K2BaCo2F8 (space group R-3m) by PBE+U -> largest spin moment on one atom 2.740 μB
monoclinic S4 Sn1 V1 (space group P2/m, no. 10) by HSEsol -> largest spin moment on one atom 1.130 μB